| crystal | system | method | remark | result |
|---|---|---|---|---|
| (2×2)-O/Ir(111), 0.25 ML in fcc hollow sites | band of the antisymmetric C-H stretch of CH2 bonded to C and Ir (one mode per cell) at the reacting site after the step Pt(MeCp)Me3 → C9H15Pt* + H* (Pt(MeCp)Me3 dissociates at a C-H bond of the ring's methyl), lateral cell size 1.0 nm² | r²SCAN+rVV10 | the product may have lower forms | average length of the stretching bonds 1.092 Å; Cartesian spring constant between the bonded atoms along the internuclear axis 30.3 eV/Å² |
| hydroxylated anatase TiO₂(001) with 4.7 terminal OH groups per nm² | band of the O-H stretch of OH bonded to Ti (one mode per cell), lateral cell size 1.3 nm² | r²SCAN+rVV10 | the real surface's full reconstruction is left out | average length of the stretching bonds 0.964 Å; Cartesian spring constant between the bonded atoms along the internuclear axis 49.1 eV/Å² |
| OH-terminated α-cristobalite SiO₂(101) with 4.9 single Si-OH groups per nm² | band of the Si-O stretch of O bonded to Hf and Si (mixed with the Hf-O stretch of O bonded to Hf and Si; one mode per cell) at the reacting site after the step O-H* + HfCp(NMe2)3 → O-Hf(C5H5)(NMe2)2* + HNMe2, lateral cell size 1.6 nm² | PBEsol | the product may have lower forms | average length of the stretching bonds 1.612 Å |
| a-InGaZnO₄ terminated by OH at an areal density of 6.9 nm⁻² | band of the Sn-O stretch of O bonded to Ga, In and Sn (mixed with the In-O stretch of O bonded to Ga, In and Sn; Ga-O stretch of O bonded to Ga, In and Sn; one mode per cell) at the reacting site after the step O-SnMe3* + H2O → O-SnMe2(OH)* + CH4 (earlier: SnMe4 binds at O-H and loses Me as CH4), lateral cell size 1.2 nm² | PBEsol | one small patch, and a learned potential made the glass; another conformer than in r2SCAN+rVV10; the product may have lower forms | average length of the stretching bonds 2.050 Å |
| amorphous Si₃N₄ surface carrying 4.3 × 10¹⁴ NH₂/cm² and 4.3 × 10¹⁴ NH/cm² | band of the symmetric N-H stretch of weakly hydrogen-bonded NH2 bonded to Si (mixed with the symmetric N-H stretch of weakly hydrogen-bonded NH2 bonded to Hf and Si; one mode per cell) at the reacting site after the step N-H* + HfCl4 → N-HfCl3* + HCl, lateral cell size 1.2 nm² | r²SCAN+rVV10 | one small patch, and a learned potential made the glass; the product may have lower forms | average length of the stretching bonds 1.014 Å; Cartesian spring constant between the bonded atoms along the internuclear axis 40.7 eV/Å²; share of the assigned vibration in the band 75 %; H···N hydrogen bond distance 2.41 Å |
| NH₂/H-terminated AlN(10-10) (one NH₂ on each surface Al, one H on each surface N) | band of the Al-N stretch of NH2 bonded to Al (mixed with the motion of the slab's own bonds; the lower in wavenumber of 2 such; 5 modes per cell) at the reacting site before the step N-H* + HfCl4 → N-HfCl3* + HCl, lateral cell size 0.9 nm² | PBEsol | - | average length of the stretching bonds 1.843 Å |
| bare molybdenum (110) substrate | band of the antisymmetric N-H stretch of NH2 bonded to two Mo (2 modes per cell) at the reacting site after the step N2H4 → NH2* + NH2* (N2H4 dissociates at its N-N bond), lateral cell size 1.1 nm² | r²SCAN+rVV10 | the product may have lower forms | average length of the stretching bonds 1.017 Å; Cartesian spring constant between the bonded atoms along the internuclear axis 39.6 eV/Å² |
| bare copper (111) substrate | band of the C-C stretch of CH bonded to two C and Cu (mixed with the C-C stretch of CH bonded to two C; the lower in wavenumber of 2 such; one mode per cell) at the reacting site after the step RuCp2 → Ru(C5H5)* + C5H5*, lateral cell size 0.9 nm² | PBEsol | the product may have lower forms | average length of the stretching bonds 1.433 Å |
| Ru(0001) + 1/4 ML O (hcp hollows, 2×2) | band of the C-C stretch of CH bonded to two C and Ru (mixed with the bend of CH bonded to two C and Ru; the highest in wavenumber of 4 such; 2 modes per cell) at the reacting site after the step RuCp2 → Ru(C5H5)* + C5H5*, lateral cell size 1.0 nm² | r²SCAN+rVV10 | the product may have lower forms | average length of the stretching bonds 1.430 Å; Cartesian spring constant between the bonded atoms along the internuclear axis 27.6 eV/Å²; share of the assigned vibration in the band 76 % |
| p(2×2) asymmetric-dimer phase of bare Ge(100) | band of the Ge-Cl stretch of Cl bonded to Ge (one mode per cell) at the reacting site after the step MoO2Cl2 → MoO2Cl* + Cl*, lateral cell size 1.3 nm² | PBEsol | the product may have lower forms | average length of the stretching bonds 2.196 Å |
| hydroxylated hexagonal La₂O₃(0001) at a coverage of 10.0 OH per nm² | band of the antisymmetric C-H stretch of CH3 bonded to Si (6 modes per cell) at the reacting site after the step O-H* + SiMe3(NMe2) → O-SiMe3* + HNMe2, lateral cell size 1.2 nm² | rev-vdW-DF2 | one of several forms of this termination; the product may have lower forms | average length of the stretching bonds 1.105 Å |
| otherwise H-covered Si(001)-2×1 | band of the antisymmetric B-H stretch of BH2 bonded to two Si (one mode per cell) at the reacting site after the step BH3(g) → BH2* + H* (at neighbouring atoms of two dimers in one row (bare Si and bare Si)), 2.4 nm² cell | r²SCAN+rVV10 | the product may have lower forms | average length of the stretching bonds 1.193 Å; Cartesian spring constant between the bonded atoms along the internuclear axis 22.1 eV/Å² |
| hydroxylated α-Al₂O₃(0001) (15.3 bridging OH/nm²) | band of the O-H stretch of OH bonded to two Al (2 modes per cell) at the reacting site before the step O-H* + (O)2HfCl2* → (O)3HfCl* + HCl (earlier: HfCl4 binds at O-H and loses Cl as HCl, then the grafted group loses Cl as HCl to another O-H), lateral cell size 1.4 nm² | r²SCAN+rVV10 | - | average length of the stretching bonds 0.962 Å; Cartesian spring constant between the bonded atoms along the internuclear axis 49.0 eV/Å² |
| hydroxylated (-111)-oriented monoclinic HfO₂ surface with 2.3 × 10¹⁴ terminal and 2.3 × 10¹⁴ bridging OH per cm² | band of the O-H stretch of OH bonded to Hf (one mode per cell) at the reacting site before the step O-H* + AlMe3 → O-AlMe2* + CH4, lateral cell size 1.3 nm² | PBEsol | - | average length of the stretching bonds 0.972 Å |
| zincblende ZnS(110) surface with one H₂S adsorbed per surface Zn atom and 1/3 of the molecules dissociated to SH + H | band of the S-H stretch of hydrogen-bonded SH2 bonded to Zn (one mode per cell) at the reacting site after the step S-H* + HfCl4 → S-HfCl3* + HCl, lateral cell size 1.2 nm² | PBEsol | the product may have lower forms | average length of the stretching bonds 1.414 Å |
| bare Al(111) | band of the C-C stretch of CH bonded to two C and Ru (mixed with the bend of CH bonded to two C and Ru; the higher in wavenumber of 2 such; 2 modes per cell) at the reacting site after the step RuCp2 → Ru(C5H5)* + C5H5*, 1.1 nm² cell | PBEsol | the product may have lower forms | average length of the stretching bonds 1.432 Å |
| bare tungsten (110) substrate | band of the symmetric W-C stretch of C bonded to Mo, O and three W (mixed with the skeletal bend at C bonded to Mo, O and three W; the higher in wavenumber of 2 such; one mode per cell) at the reacting site after the step Mo(CO)6 → Mo(CO)5* + CO*, lateral cell size 1.1 nm² | r²SCAN+rVV10 | the product may have lower forms | average length of the stretching bonds 2.208 Å; Cartesian spring constant between the bonded atoms along the internuclear axis 6.9 eV/Å²; share of the assigned vibration in the band 35 % |
| clean Si0.25Ge0.75(001)-2×1 | band of the Si-Si stretch of SiH bonded to two Cl and Si (mixed with the symmetric Si-Cl stretch of Cl bonded to Si; motion of the slab's own bonds; one mode per cell) at the reacting site after the step SiH2Cl2(g) → SiHCl2* + H* (at the two atoms of one dimer (bare Si and bare Si)), 2.5 nm² cell | rev-vdW-DF2 | the product may have lower forms | average length of the stretching bonds 2.327 Å |
| GaN(10-10), with one NH2 on each top Ga and one H on each top N | band of the N-H stretch of weakly hydrogen-bonded NH bonded to Ga and Si (one mode per cell) at the reacting site after the step N-H* + SiMe3(NMe2) → N-SiMe3* + HNMe2, 1.0 nm² cell | rev-vdW-DF2 | the product may have lower forms | average length of the stretching bonds 1.031 Å |
| hydroxylated monoclinic ZrO₂(-111) (bridging OH density 4.5 nm⁻²) | band of the Hf-O stretch of O bonded to Hf and three Zr (mixed with the Zr-O stretch of O bonded to Hf and three Zr; Zr-O stretch of O bonded to Hf and Zr; one mode per cell) at the reacting site before the step O-H* + O-HfCl3* → (O)2HfCl2* + HCl (earlier: HfCl4 binds at O-H and loses Cl as HCl), lateral cell size 1.3 nm² | PBEsol | - | average length of the stretching bonds 2.092 Å |